First-principles data

compound	space group	system	theory	remark	result
Sr3Ca5N4F4	Cm	-	r2SCAN	-	crystallographic density Dx 3.662 g/cc; mean nearest-neighbour distance 2.456 Å; length of lattice vector a 12.44 Å; b 7.360 Å; unit-cell edge length c 7.263 Å; angle between the a and c axes of the conventional cell 125.7 °
CrCu2Br6	R-3, #148	-	PBEsol+DMFT	doubtful: differences from other cells or methods may come from unequal k-meshes, smearings or other settings	maximum PM-phase persistent d-shell moment 2.262 Bohr magnetons; maximum instantaneous local moment of a d shell 2.550 Bohr magnetons
PtNiCo4Fe2B4	Amm2, #38	-	PBEsol+DMFT	-	maximum PM-phase persistent d-shell moment 1.642 Bohr magnetons; maximum instantaneous local moment of a d shell 2.234 Bohr magnetons
Mn2ZrO6	P-31m, #162	under 10 GPa pressure	MACE-MPA-0 (machine-learned potential)	not the ground state	softest optical mode frequency at q = 0 (negative if unstable) 170.8 1/cm
Cs2TeO4	I4/mmm, #139	-	PBEsol	-	θD from the mean sound velocity 275.8 K
ZrHf2CN2	P3m1, #156	+3% axial strain in the [11-20] direction	r2SCAN+SOC	-	calculated bandgap 0.00 eV
SnThK2Se2S2	P2/m, #10	-	WC	doubtful: it includes the strain energy of another functional's geometry	ΔH_mix relative to K2ThSnSe4 (P2/m) and K2ThSnS4 (P2/m) 21.23 meV atom⁻¹
GaPtW6	Pm-3, #200	-	PET-OMat-S (machine-learned potential)	-	VRH shear modulus G 103.2 GPa; E_Hill 273.0 GPa; elastic modulus C11 470.5 GPa; elastic modulus C12 150.9 GPa; elastic modulus C44 76.40 GPa; isotropic Poisson ratio (VRH) 0.323
CsSrGaCl6	P312	-	r2SCAN	-	mean clamped-ion dielectric constant 2.414; orientationally averaged refractive index in the long-wavelength limit 1.554; optical anisotropy Δn (ne − no) -0.061
ordered Cd0.5Zn0.5O	P-4m2, #115	-	r2SCAN	-	mean atomic volume 13.9 Å³/atom
Zn3CaSeTe3	R3m, #160	-	DSH	-	calculated direct band gap 2.801 eV
V3NbO10	P1, #1	-	HSE03	-	calculated bandgap 2.74 eV
AlGa2AsSb2	P3m1, #156	-	PET-MAD-S 1.6 (machine-learned potential)	-	heat of formation -0.29 eV per atom
ZnNiNa2O4	P2/m, #10	+1.2% axial strain in the [100] direction	PET-MAD-S 1.6 (machine-learned potential)	-	softest optical mode frequency at q = 0 (negative if unstable) 134.2 1/cm
LuNaS2	R-3m, #166	-	AM05	-	calculated bandgap 2.17 eV
ZnCaOS	P63mc, #186	-0.75% axial strain in the [11-20] direction	r2SCAN	-	static εr 10.2